Calculated properties

Sc2P2SeS3Te2, sheet by RPBE (remark: doubtful) -> E_vac − E_CBM 5.0 eV
aluminum nitride, two-dimensional structure by HSE06@PBE -> E_vac − E_CBM 2.2 eV
MoSeTe, two-dimensional structure, uniaxially strained by +1.5% along a shortest lattice vector by PBE (remark: doubtful) -> E_vac − E_CBM 3.6 eV
BiSbTe3, two-dimensional structure by r²SCAN+rVV10 -> E_vac − E_CBM 4.2 eV
gallium(II) sulfide, two-dimensional structure by PBE -> E_vac − E_CBM 3.8 eV
W3MoS7Te, two-dimensional structure, biaxially strained in plane by +1.2% by PW91 (remark: doubtful) -> E_vac − E_CBM 4.0 eV
Sb4Se3Te3, two-dimensional structure, biaxially strained in plane by -3% by HSE06@PBE -> E_vac − E_CBM 4.3 eV
Ba2SnGeS4, sheet by LDA (remark: doubtful) -> E_vac − E_CBM 2.5 eV
WSSe, two-dimensional structure, biaxially strained in plane by -2% by PBE (remark: doubtful) -> E_vac − E_CBM 3.3 eV
bismuth trisulfide, two-dimensional structure, keeping the Bi2Se3 lattice by PBE+D3(BJ) -> E_vac − E_CBM 5.6 eV
BiSb3S6, sheet by HSE06@PBE (remark: doubtful) -> E_vac − E_CBM 4.9 eV
HfSTe, sheet, +2.4% biaxial strain in its plane by PBEsol -> E_vac − E_CBM 4.6 eV
Hf3S4Se2, sheet, +1.5% biaxial strain in its plane by PBEsol -> E_vac − E_CBM 5.0 eV
Cu2Ga2SSe3, two-dimensional structure by PBE (remark: doubtful) -> E_vac − E_CBM 5.2 eV
HfSnSe2S2, two-dimensional structure, uniaxial strain of -1.6% in the sheet plane, transverse to the shortest primitive vector by HSE06 (remark: doubtful) -> E_vac − E_CBM 6.2 eV
InGaS2, sheet by PBE -> E_vac − E_CBM 4.5 eV